DFT results

1. clean (110) surface of tungsten, full inhibitor layer of pinacolborane (bound by HBpin → BC6H12O2* + ½ H2), 1.48 nm² slab cell, inhibitor loading 2.7 molecules/nm²: r2SCAN+rVV10 diameter of the widest opening 1.4 Å